crystal & system & functional & remark & result \\
\hline
amorphous Si$_3$N$_4$ terminated with 4.3 F atoms and 4.3 NH groups per nm² & etch step (*N)2(*NH)SiF + HCl(g) → (*N)(*NH)SiClF + *NH (HCl breaking the Si-N back bond (to *N)), attack on the 1.80 Å bond of the Si with pre-reaction bonds to F (1.59 Å) and N (1.69, 1.80, 1.84 Å), in a cell of 1.16 nm² & transition-state theory on r2SCAN+rVV10 & this method missed its lab check on barriers; its edge-sharing tetrahedra may be unusually reactive; one patch of a glass that a learned potential made; one site of one small amorphous model; the surface is metastable, as it has a lower form & log₁₀ of the barrier-crossing rate (s⁻¹ per free site) from the gas phase at 25 °C and 1 Torr -11.9; log₁₀ of the barrier-crossing rate (s⁻¹ per free site) from the gas phase at 250 °C and 1 Torr -6.0; log₁₀ of the barrier-crossing rate (s⁻¹ per free site) from the gas phase at 600 °C and 1 Torr -2.8; base-10 logarithm of the first-order rate constant in s⁻¹ for reaction of the adsorbed reactant at 25 °C -8.4; base-10 logarithm of the first-order rate constant in s⁻¹ for reaction of the adsorbed reactant at 250 °C 0.1; base-10 logarithm of the first-order rate constant in s⁻¹ for reaction of the adsorbed reactant at 600 °C 4.6 \\
SiO$_2$(101) surface (α-cristobalite) bearing 4.9 OH/nm² as single silanols & reaction O-Ni(acac)* + H2 → O-NiH* + Hacac (co-reactant's ligand exchange; following O-H* + Ni(acac)2 → O-Ni(acac)* + Hacac; the grafted Ni is bonded to one O and one OH of the surface), 1.63 nm² supercell & transition-state theory on rev-vdW-DF2//r2SCAN+rVV10 & r2SCAN+rVV10 missed its lab check on barriers; the products lie above the transition state & log10 r (r in s⁻¹ per free site), from the gas phase at 1 Torr and 100 °C -14.2; log10 r (r in s⁻¹ per free site), from the gas phase at 1 Torr and 200 °C -10.5; log10 r (r in s⁻¹ per free site), from the gas phase at 1 Torr and 300 °C -8.0; log10 r (r in s⁻¹ per free site), from the gas phase at 1 Torr and 400 °C -6.3 \\
hydroxylated wurtzite ZnO(10$\bar{1}$0) with 3.0 terminal OH, 3.0 bridging OH and 3.0 H$_2$O per nm² & reaction O-H* + SiH2Cl2 → O-SiH2Cl* + HCl (first ligand exchange), 1.34 nm² supercell & transition-state theory on HSE06-D3(BJ)//r2SCAN+rVV10 & r2SCAN+rVV10 missed its lab check on barriers; a higher saddle may lie on the way & log10 r (r in s⁻¹ per free site), from the gas phase at 1 Torr and 200 °C 2.9; log10 r (r in s⁻¹ per free site), from the gas phase at 1 Torr and 300 °C 2.7; log10 r (r in s⁻¹ per free site), from the gas phase at 1 Torr and 400 °C 2.5; log₁₀ of the first-order rate constant for reaction from the adsorbed state, in s⁻¹, at 100 °C 1.5; log₁₀ of the first-order rate constant for reaction from the adsorbed state, in s⁻¹, at 200 °C 4.0; log₁₀ of the first-order rate constant for reaction from the adsorbed state, in s⁻¹, at 300 °C 5.6 \\
SnF$_4$ (001) surface & ligand transfer F* + BCl3 → Cl* + BFCl2, which hands Cl to a top Sn atom (originally bonded to 6 F; already with 2 Cl in place of as many F), 1.65 nm² supercell & transition-state theory on HSE06-D3(BJ)//r2SCAN+rVV10 & r2SCAN+rVV10 missed its lab check on barriers & log10 r (r in s⁻¹ per free site) from the gas phase at 1 Torr, 150 °C -5.3; log10 r (r in s⁻¹ per free site) from the gas phase at 1 Torr, 250 °C -4.2; log10 r (r in s⁻¹ per free site) from the gas phase at 1 Torr, 350 °C -3.4; log10 of the first-order rate constant in s⁻¹ for reaction of the adsorbed reactant at 150 °C 2.2; log10 of the first-order rate constant in s⁻¹ for reaction of the adsorbed reactant at 250 °C 3.8; log10 of the first-order rate constant in s⁻¹ for reaction of the adsorbed reactant at 350 °C 5.0 \\
(OH + H)/Ge(100)-(2×1) (one pair on each dimer, every OH on the same side of the row) & etch step (*Ge)2(*GeH)Ge(OH) + HF(g) → (*Ge)2(*GeH)GeF + H2O(g) (HF replacing OH), at the Ge (initially O 1.80 Å, Ge 2.44/2.45/2.52 Å) where the 1.80 Å bond breaks, 1.28 nm² cell area & transition-state theory on HSE06-D3(BJ)//r2SCAN+rVV10 with a ωB97M-V cluster correction & r2SCAN+rVV10 missed its lab check on barriers & log₁₀ of the barrier-crossing rate (s⁻¹ per free site) from the gas phase at 250 °C and 1 Torr 2.4; log₁₀ of the barrier-crossing rate (s⁻¹ per free site) from the gas phase at 600 °C and 1 Torr 2.2; base-10 logarithm of the first-order rate constant in s⁻¹ for reaction of the adsorbed reactant at 25 °C 1.7; base-10 logarithm of the first-order rate constant in s⁻¹ for reaction of the adsorbed reactant at 250 °C 6.2; base-10 logarithm of the first-order rate constant in s⁻¹ for reaction of the adsorbed reactant at 600 °C 8.5 \\
fluorinated α-Al$_2$O$_3$(0001) with 10.2×10¹⁴ F/cm² & ligand transfer F* + BCl3 → Cl* + BFCl2, which hands Cl to a top Al atom (originally bonded to 2 O and 2 F), 1.37 nm² supercell & transition-state theory on HSE06-D3(BJ)//r2SCAN+rVV10 & r2SCAN+rVV10 missed its lab check on barriers; a lower path may exist; the starting site has a lower form & log10 r (r in s⁻¹ per free site) from the gas phase at 1 Torr, 250 °C 4.6; log10 r (r in s⁻¹ per free site) from the gas phase at 1 Torr, 350 °C 4.1; log10 of the first-order rate constant in s⁻¹ for reaction of the adsorbed reactant at 150 °C 11.9; log10 of the first-order rate constant in s⁻¹ for reaction of the adsorbed reactant at 250 °C 12.1 \\
Si(111):Br (1 Br per top Si) & etch step (*Si)3SiBr + H2O(g) → (*Si)3Si(OH) + HBr(g) (H2O replacing Br), cell area 1.15 nm² & transition-state theory on r2SCAN+rVV10 & this method missed its lab check on barriers; a higher saddle may lie on the way & log₁₀ of the barrier-crossing rate (s⁻¹ per free site) from the gas phase at 25 °C and 1 Torr -22.6; log₁₀ of the barrier-crossing rate (s⁻¹ per free site) from the gas phase at 250 °C and 1 Torr -12.3; log₁₀ of the barrier-crossing rate (s⁻¹ per free site) from the gas phase at 600 °C and 1 Torr -6.8; base-10 logarithm of the first-order rate constant in s⁻¹ for reaction of the adsorbed reactant at 25 °C -16.9; base-10 logarithm of the first-order rate constant in s⁻¹ for reaction of the adsorbed reactant at 250 °C -5.8 \\
α-AlF$_3$(01$\bar{1}$2) at the pentacoordinated surface site & ligand transfer F* + SiHCl(CH3)2 → H* + SiFCl(CH3)2, which hands H to a top Al atom (originally bonded to 5 F), 1.92 nm² supercell & transition-state theory on ωB97M-V//r2SCAN+rVV10 & r2SCAN+rVV10 missed its lab check on barriers; a lower path may exist & log10 r (r in s⁻¹ per free site) from the gas phase at 1 Torr, 150 °C -12.4; log10 r (r in s⁻¹ per free site) from the gas phase at 1 Torr, 250 °C -10.1; log10 r (r in s⁻¹ per free site) from the gas phase at 1 Torr, 350 °C -8.5; log10 of the first-order rate constant in s⁻¹ for reaction of the adsorbed reactant at 150 °C -11.2; log10 of the first-order rate constant in s⁻¹ for reaction of the adsorbed reactant at 250 °C -6.7; log10 of the first-order rate constant in s⁻¹ for reaction of the adsorbed reactant at 350 °C -3.7 \\
amorphous-state HfOF$_2$ & ligand transfer F* + Al(CH3)3 → CH3* + AlF(CH3)2, which hands CH3 to a top Hf atom (originally bonded to 6 F), 1.39 nm² supercell & transition-state theory on RPBE//r2SCAN+rVV10 & r2SCAN+rVV10 missed its lab check on barriers; a higher saddle may lie on the way; one site of one small amorphous model; the barrier may be largely the molecule's release from another site & log10 r (r in s⁻¹ per free site) from the gas phase at 1 Torr, 250 °C -5.6; log10 r (r in s⁻¹ per free site) from the gas phase at 1 Torr, 350 °C -4.9 \\
clean SrO-terminated (001) surface of tetragonal SrTiO$_3$ & etch step CH3F(g) → CH3 (on 1 O) + F (on 2 Sr), with the surface's Ti-O parted (CH3F breaking its C-F bond), 1.21 nm² supercell & transition-state theory on HSE06-D3(BJ)//r2SCAN+rVV10 & not checked against measurements & log10 r (r in s⁻¹ per free site) from the gas phase at 1 Torr, 25 °C -27.1; log10 r (r in s⁻¹ per free site) from the gas phase at 1 Torr, 250 °C -14.5; log10 r (r in s⁻¹ per free site) from the gas phase at 1 Torr, 600 °C -7.5; log10 of the first-order rate constant in s⁻¹ for reaction of the adsorbed reactant at 25 °C -23.9; log10 of the first-order rate constant in s⁻¹ for reaction of the adsorbed reactant at 250 °C -8.4; log10 of the first-order rate constant in s⁻¹ for reaction of the adsorbed reactant at 600 °C -0.1 \\
HfF4(-111) & ligand transfer F* + SiCl2(CH3)2 → Cl* + SiFCl(CH3)2, which hands Cl to a top Hf atom (originally bonded to 6 F), 1.78 nm² cell & transition-state theory on rev-vdW-DF2//r2SCAN+rVV10 & r2SCAN+rVV10 missed its lab check on barriers & log10 r (r in s⁻¹ per free site) from the gas phase at 1 Torr, 150 °C -2.9; log10 r (r in s⁻¹ per free site) from the gas phase at 1 Torr, 250 °C -2.5; log10 r (r in s⁻¹ per free site) from the gas phase at 1 Torr, 350 °C -2.2; log10 of the first-order rate constant in s⁻¹ for reaction of the adsorbed reactant at 150 °C 5.9; log10 of the first-order rate constant in s⁻¹ for reaction of the adsorbed reactant at 250 °C 7.1; log10 of the first-order rate constant in s⁻¹ for reaction of the adsorbed reactant at 350 °C 7.9 \\
clean GaN(0001) 2x2, Ga adatom model & reaction SiH2Cl2(g) → SiH2Cl* + Cl* (dissociative adsorption; SiH2Cl goes to the Ga adatom and Cl to the Ga rest atom) at an adatom and the nearest rest atom (bare Ga and bare Ga), 1.05 nm² supercell & transition-state theory on rev-vdW-DF2//r2SCAN+rVV10 & r2SCAN+rVV10 missed its lab check on barriers & log10 r (r in s⁻¹ per free site), from the gas phase at 1 Torr and 700 °C 3.2; log10 r (r in s⁻¹ per free site), from the gas phase at 1 Torr and 900 °C 2.9; log10 r (r in s⁻¹ per free site), from the gas phase at 1 Torr and 1100 °C 2.8; log₁₀ of the first-order rate constant for reaction from the adsorbed state, in s⁻¹, at 700 °C 12.0; log₁₀ of the first-order rate constant for reaction from the adsorbed state, in s⁻¹, at 900 °C 12.1; log₁₀ of the first-order rate constant for reaction from the adsorbed state, in s⁻¹, at 1100 °C 12.1 \\
adsorbate-free zinc-blende ZnS(110) surface & etch step HF(g) → F (on 1 Zn) + H (on 1 S), with the surface's Zn-S parted (HF splitting its H-F bond, starting over Zn and S), 1.22 nm² supercell & transition-state theory on ωB97M-V//r2SCAN+rVV10 & not checked against measurements & log10 r (r in s⁻¹ per free site) from the gas phase at 1 Torr, 25 °C -3.9; log10 r (r in s⁻¹ per free site) from the gas phase at 1 Torr, 250 °C -1.0; log10 r (r in s⁻¹ per free site) from the gas phase at 1 Torr, 600 °C 0.6; log10 of the first-order rate constant in s⁻¹ for reaction of the adsorbed reactant at 25 °C -3.4; log10 of the first-order rate constant in s⁻¹ for reaction of the adsorbed reactant at 250 °C 3.5; log10 of the first-order rate constant in s⁻¹ for reaction of the adsorbed reactant at 600 °C 7.1 \\
clean Ge(001)-(2×1) surface & reaction SiH3CH3(g) → SiH2CH3* + H* (dissociative adsorption; SiH2CH3 goes to the P atom and H to the Ge atom) at the two atoms of one dimer (bare Ge and bare P), 2.56 nm² supercell & transition-state theory on rev-vdW-DF2//r2SCAN+rVV10 & r2SCAN+rVV10 missed its lab check on barriers & log10 r (r in s⁻¹ per free site), from the gas phase at 1 Torr and 300 °C -0.1; log10 r (r in s⁻¹ per free site), from the gas phase at 1 Torr and 400 °C 0.1; log10 r (r in s⁻¹ per free site), from the gas phase at 1 Torr and 500 °C 0.3; log₁₀ of the first-order rate constant for reaction from the adsorbed state, in s⁻¹, at 300 °C 8.1; log₁₀ of the first-order rate constant for reaction from the adsorbed state, in s⁻¹, at 400 °C 8.6; log₁₀ of the first-order rate constant for reaction from the adsorbed state, in s⁻¹, at 500 °C 9.1 \\
bare a-HfO$_2$ & etch step NF3(g) → 2 F (each on 1 Hf) + NF (on 1 O), with the surface's Hf-O parted (NF3 breaking its N-F bond), 1.19 nm² supercell & transition-state theory on RPBE//r2SCAN+rVV10 & not checked against measurements; one patch of a glass that a learned potential made & log10 r (r in s⁻¹ per free site) from the gas phase at 1 Torr, 25 °C -3.3; log10 r (r in s⁻¹ per free site) from the gas phase at 1 Torr, 250 °C -1.2; log10 r (r in s⁻¹ per free site) from the gas phase at 1 Torr, 600 °C 0.1 \\
otherwise clean InAs(001)-β2(2×4) surface & reaction AsH3(g) + CH3* → AsH2* + CH4(g) (exchange with a surface group; the molecule's H atom bonds to the surface group's C atom, and the rest of the molecule stays on the surface) at a surface In atom at the trench's edge, H* on an As next to the site, 2.96 nm² cell & transition-state theory on HSE06-D3(BJ)//r2SCAN+rVV10 & not checked against measurements & log10 r (r in s⁻¹ per free site), from the gas phase at 1 Torr and 400 °C -0.7; log10 r (r in s⁻¹ per free site), from the gas phase at 1 Torr and 550 °C -0.2; log10 r (r in s⁻¹ per free site), from the gas phase at 1 Torr and 700 °C 0.2; log₁₀ of the first-order rate constant for reaction from the adsorbed state, in s⁻¹, at 400 °C 4.3; log₁₀ of the first-order rate constant for reaction from the adsorbed state, in s⁻¹, at 550 °C 5.7; log₁₀ of the first-order rate constant for reaction from the adsorbed state, in s⁻¹, at 700 °C 6.6 \\
clean c(4×4)β-reconstructed AlAs(001) surface & reaction PH3(g) → PH2* + H* (dissociative adsorption) at the two atoms of one dimer (bare As and bare As), mid-block dimer, 1.28 nm² cell & transition-state theory on RPBE//r2SCAN+rVV10 & r2SCAN+rVV10 missed its lab check on barriers & log10 of the barrier-crossing rate in s⁻¹ per vacant site from the gas phase at 400 °C and 1 Torr -12.3; log10 of the barrier-crossing rate in s⁻¹ per vacant site from the gas phase at 550 °C and 1 Torr -9.4; log10 of the barrier-crossing rate in s⁻¹ per vacant site from the gas phase at 700 °C and 1 Torr -7.4 \\
pristine GaP(110) surface & etch step CF3I(g) → CF2 (on 1 Ga) + F (on 1 Ga) + I (on 1 P) (CF3I breaking its C-I bond), 1.25 nm² supercell & transition-state theory on ωB97M-V//r2SCAN+rVV10 & not checked against measurements & log10 r (r in s⁻¹ per free site) from the gas phase at 1 Torr, 25 °C -15.7; log10 r (r in s⁻¹ per free site) from the gas phase at 1 Torr, 250 °C -8.2; log10 r (r in s⁻¹ per free site) from the gas phase at 1 Torr, 600 °C -3.9; log10 of the first-order rate constant in s⁻¹ for reaction of the adsorbed reactant at 25 °C -13.2; log10 of the first-order rate constant in s⁻¹ for reaction of the adsorbed reactant at 250 °C -2.0; log10 of the first-order rate constant in s⁻¹ for reaction of the adsorbed reactant at 600 °C 4.0 \\
amorphous Si$_2$N$_2$O surface with 1.7 NH$_2$/nm², 3.4 OH/nm² and 3.4 NH/nm² & etch step (*O)SiF3 + H2O(g) → *OH + SiF3(OH)(g) (H2O breaking the last Si-O back bond; once the site has reacted with 2 HF; the site also has a dative bond to *NH2), reacting Si with initial Si–F 1.64, 1.64, 1.67 Å, Si–N 1.74 Å and Si–O 1.77 Å, 1.77 Å bond cleaved, 1.18 nm² supercell & transition-state theory on rev-vdW-DF2//r2SCAN+rVV10 & r2SCAN+rVV10 missed its lab check on barriers; a higher saddle may lie on the way; its edge-sharing tetrahedra may be unusually reactive; one patch of a glass that a learned potential made; one site of one small amorphous model; other bonds change too; the reference surface relaxed to a lower form; the surface is metastable, as it has a lower form & log₁₀ of the barrier-crossing rate (s⁻¹ per free site) from the gas phase at 25 °C and 1 Torr -16.5; log₁₀ of the barrier-crossing rate (s⁻¹ per free site) from the gas phase at 250 °C and 1 Torr -8.7; log₁₀ of the barrier-crossing rate (s⁻¹ per free site) from the gas phase at 600 °C and 1 Torr -4.5; base-10 logarithm of the first-order rate constant in s⁻¹ for reaction of the adsorbed reactant at 25 °C -14.2; base-10 logarithm of the first-order rate constant in s⁻¹ for reaction of the adsorbed reactant at 250 °C -3.2; base-10 logarithm of the first-order rate constant in s⁻¹ for reaction of the adsorbed reactant at 600 °C 2.6 \\
GaAs(110) with OH on every surface Ga and H on every surface As, one per atom & reaction O-H* + Si2Cl6 → O-Si(SiCl3)Cl2* + HCl (first ligand exchange; SiCl3 = trichlorosilyl), 1.35 nm² supercell & transition-state theory on r2SCAN+rVV10 & this method missed its lab check on barriers; a lower path may exist & log10 r (r in s⁻¹ per free site), from the gas phase at 1 Torr and 100 °C 3.9; log10 r (r in s⁻¹ per free site), from the gas phase at 1 Torr and 200 °C 2.8; log10 r (r in s⁻¹ per free site), from the gas phase at 1 Torr and 300 °C 2.2; log10 r (r in s⁻¹ per free site), from the gas phase at 1 Torr and 400 °C 1.7 \\
fluorinated anatase TiO$_2$(101) at an F density of 10.3 per nm² & ligand transfer F* + AlCl(CH3)2 → CH3* + AlFCl(CH3), which hands CH3 to a top Ti atom (originally bonded to 4 O and 2 F), 1.16 nm² supercell & transition-state theory on HSE06-D3(BJ)//r2SCAN+rVV10 & r2SCAN+rVV10 missed its lab check on barriers; a higher saddle may lie on the way; the path was followed in a higher electronic state; the products lie above the transition state & log10 r (r in s⁻¹ per free site) from the gas phase at 1 Torr, 150 °C 0.9; log10 r (r in s⁻¹ per free site) from the gas phase at 1 Torr, 250 °C 0.5; log10 r (r in s⁻¹ per free site) from the gas phase at 1 Torr, 350 °C 0.3 \\
diamond(100)-(2×1), with one F on each dimer atom & etch step (*C)2(*CF)CF + HF(g) → (*C)(*CF)CF2 + *CH (HF breaking the C-C back bond), 1.01 nm² cell & transition-state theory on rev-vdW-DF2//r2SCAN+rVV10 & r2SCAN+rVV10 missed its lab check on barriers & log₁₀ of the barrier-crossing rate (s⁻¹ per free site) from the gas phase at 25 °C and 1 Torr -110.0; log₁₀ of the barrier-crossing rate (s⁻¹ per free site) from the gas phase at 250 °C and 1 Torr -61.8; log₁₀ of the barrier-crossing rate (s⁻¹ per free site) from the gas phase at 600 °C and 1 Torr -36.0 \\
otherwise H-covered 4H-SiC(000-1) & reaction H2O(g) → OH* + H* (dissociative adsorption) at two neighbouring top atoms (bare C and bare C), 0.98 nm² cell & transition-state theory on rev-vdW-DF2//r2SCAN+rVV10 & r2SCAN+rVV10 missed its lab check on barriers; a lower path may exist; a spin crossing wasn't calculated & log10 r (r in s⁻¹ per free site), from the gas phase at 1 Torr and 1100 °C 2.3; log10 r (r in s⁻¹ per free site), from the gas phase at 1 Torr and 1350 °C 2.6; log10 r (r in s⁻¹ per free site), from the gas phase at 1 Torr and 1600 °C 2.8 \\
dimerized Si$_{0.5}$Ge$_{0.5}$(100)-(2×1) with all dimer atoms singly capped by chlorine & etch step (*Ge)GeCl3 + HCl(g) → *GeH + GeCl4(g) (HCl breaking the last Ge-Ge back bond; once the site has reacted with 2 Cl2), Ge site with initial bond lengths Ge–Cl 2.17, 2.17, 2.18 Å and Ge–Ge 2.57 Å, 2.57 Å bond cleaved, 1.22 nm² cell & transition-state theory on rev-vdW-DF2//r2SCAN+rVV10 & r2SCAN+rVV10 missed its lab check on barriers; includes the strain of a crowded layer; one random arrangement of the alloy & log₁₀ of the barrier-crossing rate (s⁻¹ per free site) from the gas phase at 25 °C and 1 Torr -2.8; log₁₀ of the barrier-crossing rate (s⁻¹ per free site) from the gas phase at 250 °C and 1 Torr 0.1; log₁₀ of the barrier-crossing rate (s⁻¹ per free site) from the gas phase at 600 °C and 1 Torr 1.9; base-10 logarithm of the first-order rate constant in s⁻¹ for reaction of the adsorbed reactant at 25 °C 2.8; base-10 logarithm of the first-order rate constant in s⁻¹ for reaction of the adsorbed reactant at 250 °C 6.9 \\
clean InSb(110) surface & reaction PH3(g) → PH2* + H* (dissociative adsorption; PH2 goes to the In atom and H to the Sb atom) at two bonded surface atoms (bare In and bare Sb), 1.80 nm² supercell & transition-state theory on HSE06-D3(BJ)//r2SCAN+rVV10 & r2SCAN+rVV10 missed its lab check on barriers & log10 r (r in s⁻¹ per free site), from the gas phase at 1 Torr and 300 °C -3.9; log10 r (r in s⁻¹ per free site), from the gas phase at 1 Torr and 400 °C -2.9; log10 r (r in s⁻¹ per free site), from the gas phase at 1 Torr and 500 °C -2.2; log₁₀ of the first-order rate constant for reaction from the adsorbed state, in s⁻¹, at 300 °C -0.7; log₁₀ of the first-order rate constant for reaction from the adsorbed state, in s⁻¹, at 400 °C 1.2; log₁₀ of the first-order rate constant for reaction from the adsorbed state, in s⁻¹, at 500 °C 2.6 \\
InF$_3$ (01$\bar{1}$2) surface & ligand transfer F* + SiCl3(CH3) → Cl* + SiFCl2(CH3), which hands Cl to a top In atom (originally bonded to 6 F), 1.17 nm² supercell & transition-state theory on ωB97M-V//r2SCAN+rVV10 & r2SCAN+rVV10 missed its lab check on barriers & log10 r (r in s⁻¹ per free site) from the gas phase at 1 Torr, 150 °C 2.7; log10 r (r in s⁻¹ per free site) from the gas phase at 1 Torr, 250 °C 2.4; log10 r (r in s⁻¹ per free site) from the gas phase at 1 Torr, 350 °C 2.2; log10 of the first-order rate constant in s⁻¹ for reaction of the adsorbed reactant at 150 °C 8.8; log10 of the first-order rate constant in s⁻¹ for reaction of the adsorbed reactant at 250 °C 9.6; log10 of the first-order rate constant in s⁻¹ for reaction of the adsorbed reactant at 350 °C 10.1 \\
β-ZrF$_4$(100) decorated with a single ZrF$_4$ unit & ligand transfer F* + AlCl3 → Cl* + AlFCl2, which hands Cl to the added Zr atom (originally bonded to 6 F), 1.54 nm² supercell & transition-state theory on rev-vdW-DF2//r2SCAN+rVV10 & r2SCAN+rVV10 missed its lab check on barriers; a lower path may exist; the products lie above the transition state & log10 r (r in s⁻¹ per free site) from the gas phase at 1 Torr, 350 °C 4.1; log10 of the first-order rate constant in s⁻¹ for reaction of the adsorbed reactant at 150 °C 2.1; log10 of the first-order rate constant in s⁻¹ for reaction of the adsorbed reactant at 250 °C 3.9; log10 of the first-order rate constant in s⁻¹ for reaction of the adsorbed reactant at 350 °C 5.1 \\
H-covered Ge(001)-2×1 & reaction Ge2H6(g) + H* → GeH3* + GeH4(g) (exchange with a surface group; the molecule's Ge atom gives one of its own H atoms to the leaving group, and takes the surface's) at a surface Sn atom next to Ge, 2.56 nm² cell & transition-state theory on HSE06-D3(BJ)//r2SCAN+rVV10 & not checked against measurements; a lower path may exist & log10 r (r in s⁻¹ per free site), from the gas phase at 1 Torr and 300 °C -7.4; log10 r (r in s⁻¹ per free site), from the gas phase at 1 Torr and 400 °C -5.8; log10 r (r in s⁻¹ per free site), from the gas phase at 1 Torr and 500 °C -4.6; log₁₀ of the first-order rate constant for reaction from the adsorbed state, in s⁻¹, at 300 °C -0.6; log₁₀ of the first-order rate constant for reaction from the adsorbed state, in s⁻¹, at 400 °C 1.6; log₁₀ of the first-order rate constant for reaction from the adsorbed state, in s⁻¹, at 500 °C 3.2 \\
hydroxylated β-Ga2O3(010), with 5.8 terminal OH and 5.8 bridging OH per nm² & reaction O-GaEt2* + O3 → O-GaEt(CH2CH2-OOOH)* (oxidant's insertion; following O-H* + GaEt3 → O-GaEt2* + C2H6; the grafted Ga is bonded to one O and one OH of the surface), 1.37 nm² cell & transition-state theory on HSE06-D3(BJ)//r2SCAN+rVV10 & not checked against measurements; a higher saddle may lie on the way; a lower path may exist; one determinant describes ozone poorly & log10 r (r in s⁻¹ per free site), from the gas phase at 1 Torr and 300 °C -0.2; log10 r (r in s⁻¹ per free site), from the gas phase at 1 Torr and 400 °C 0.1 \\
otherwise clean GaSb(110) & reaction H2(g) + Cl* → H* + HCl(g) (exchange with a surface group; the molecule's H atom bonds to the surface group's Cl atom, and the rest of the molecule stays on the surface) at a surface Ga atom, a neighbouring Sb bears H, 1.58 nm² cell & transition-state theory on ωB97M-V//r2SCAN+rVV10 & not checked against measurements; the products lie above the transition state & log10 r (r in s⁻¹ per free site), from the gas phase at 1 Torr and 400 °C -3.7; log10 r (r in s⁻¹ per free site), from the gas phase at 1 Torr and 550 °C -2.4; log10 r (r in s⁻¹ per free site), from the gas phase at 1 Torr and 700 °C -1.5 \\
bare monoclinic ZrO2(001) & etch step *Zr + *OH + HCl(g) → *Zr-Cl + H2O(g) (HCl turning OH into H2O; once the site has reacted with 1 HCl), 1.07 nm² cell & transition-state theory on rev-vdW-DF2//r2SCAN+rVV10 & not checked against measurements; a lower path may exist; the reference surface relaxed to a lower form; the surface is metastable, as it has a lower form & log₁₀ of the barrier-crossing rate (s⁻¹ per free site) from the gas phase at 250 °C and 1 Torr 4.3; log₁₀ of the barrier-crossing rate (s⁻¹ per free site) from the gas phase at 600 °C and 1 Torr 3.6 \\
H-covered InN(0001) & reaction H2O(g) + H* → OH* + H2(g) (exchange with a surface group; the molecule's H atom bonds to the surface group's H atom, and the rest of the molecule stays on the surface) at a surface In atom, H on three top atoms in four, 1.30 nm² cell & transition-state theory on HSE06-D3(BJ)//r2SCAN+rVV10 & not checked against measurements & log10 r (r in s⁻¹ per free site), from the gas phase at 1 Torr and 550 °C 4.7; log10 r (r in s⁻¹ per free site), from the gas phase at 1 Torr and 700 °C 4.5; log₁₀ of the first-order rate constant for reaction from the adsorbed state, in s⁻¹, at 400 °C 7.6; log₁₀ of the first-order rate constant for reaction from the adsorbed state, in s⁻¹, at 550 °C 8.5; log₁₀ of the first-order rate constant for reaction from the adsorbed state, in s⁻¹, at 700 °C 9.2 \\